DFT results

When the (10-10) face of TaN (P63/mmc, #194) (10.0-Å-thick slab) is calculated with PBEsol, the surface energy is 2.41 J m-2.

When the (100) face of GeSiN2O (P21, #4) (19.2-Å-thick slab) is calculated with PBEsol, the surface energy is 1.72 J m-2.

We ran PET-OMAD-S (machine-learned potential) on the (0001) face of RbMo3Te3 (P63/m, #176) (6.9-Å-thick slab) and found that its surface energy is 0.79 J m-2.

We ran AM05 on the (001) face of ordered Sn0.5Ge0.5O2 (P-421m, #113) (6.1-Å-thick slab) (remark: doubtful: it includes the strain energy of another functional's geometry) and found that its surface energy is 1.03 J m-2.

We ran PET-OMat-S (machine-learned potential) on the (11-20) face of GaVC2 (R3m, #160) (6.6-Å-thick slab) and found that its surface energy is 1.67 J m-2.

When the (0001) face of α-quartz SiO2 (5.5-Å-thick slab) is calculated with PBE (remark: doubtful: it includes the strain energy of another functional's geometry), the surface energy is 2.19 J m-2. When SiO2 (quartz, P3121) is measured, the mean surface energy is 0.78 J/m² (powder).

We ran PBE on the (11-20) face of ordered PbTe0.5S0.5 (R-3m, #166) (4.4-Å-thick slab) and found that its surface energy is 0.16 J m-2.

We ran PBE+D3(BJ) on the (010) face of Ge2N2O (Cmc21, #36) (11.7-Å-thick slab) (remark: doubtful: it includes the strain energy of another functional's geometry) and found that its surface energy is 1.63 J m-2.

When the (11-20) face of Cu2InAlO4 (P-3m1, #164) (7.8-Å-thick slab) is calculated with PBE+U+D3(BJ) (remark: doubtful: it includes the strain energy of another functional's geometry), the surface energy is 1.15 J m-2.

We ran PET-OMat-S (machine-learned potential) on the (100) face of PdNiGeSi (Pmn21, #31) (7.0-Å-thick slab) and found that its surface energy is 1.22 J m-2.

When the (11-20) surface of TiNbN2 (P3m1) (6.4 Å film) is calculated with PBE, the surface energy is 1.29 J m-2.

When the (110) face of NiAgCu2Al2 (P4mm, #99) (4.3-Å-thick slab) is calculated with SevenNet-0 (machine-learned potential), the surface energy is 1.14 J m-2.

When the (100) face of InGa2As3 (Imm2, #44) (6.1-Å-thick slab) is calculated with SevenNet-0 (machine-learned potential), the surface energy is 0.48 J m-2.

When the (0001) face of hcp Co (4.0-Å-thick slab) is calculated with PBEsol, the surface energy is 2.46 J m-2. As measured, Co (β (HCP), P63/mmc) has a mean surface energy of 2.1 J/m².

When the (010) face of ordered In0.4Ga0.6P (Cm, #8) (4.0-Å-thick slab) is calculated with PBE, the surface energy is 0.50 J m-2.

We ran r2SCAN on the (110) face of C11b MoSi2 (11.3-Å-thick slab) and found that its surface energy is 2.29 J m-2.

When the (11-20) face of ZnAl3C3 (R3m, #160) (6.8-Å-thick slab) is calculated with LDA (remark: doubtful: it includes the strain energy of another functional's geometry), the surface energy is 2.00 J m-2.

When the (010) face of Mg2SiO4 (Pbam, #55) (8.8-Å-thick slab) is calculated with rigid-ion Morse (force field), the surface energy is 1.72 J m-2.

We ran PBE+D3 on the (001) face of alpha-cristobalite GeO2 (P41212, #92) (9.0-Å-thick slab) and found that its surface energy is 1.50 J m-2.

We ran PBEsol on the (10-10) face of ordered CsCl0.5Br0.5 (R-3m, #166) (4.4-Å-thick slab) (remark: doubtful: it includes the strain energy of another functional's geometry) and found that its surface energy is 0.18 J m-2.

When the (0001) surface of hexagonal WSi2 (P6422) (11.1 Å film) is calculated with rVV10 (remark: doubtful: it includes the strain energy of another functional's geometry), the surface energy is 2.04 J m-2.

We ran PBEsol on the (010) face of FeTi2P2Cl2 (Cm, #8) (8.2-Å-thick slab) (remark: doubtful) and found that its surface energy is 0.65 J m-2.

When the (11-20) surface of InGaAsSb (P3m1) (6.4 Å film) is calculated with PBEsol, the surface energy is 0.39 J m-2.

When the (110) face of Ta2V (I4/mmm, #139) (11.2-Å-thick slab) is calculated with PBEsol, the surface energy is 2.59 J m-2.